Simulation summary

Within DFT-PBE, MoCrO$_{5}$S [Pm] is found to have a theoretical E$_{g}$ (direct) of 1.195 eV. Within HSE06@PBE, SnSSe [Imma] is found to have a theoretical E$_{g}$ (direct) of 1.105 eV. Within HSEsol, a film with its surfaces parallel to the (001) planes of ScN (about 9 Å thick) is found to have a theoretical E$_{g}$ (direct) of 1.006 eV. Li$_{3}$PSe$_{4}$ [I-42m] was studied in DFT-HSE06, where its theoretical E$_{g}$ (direct) equals 2.909 eV.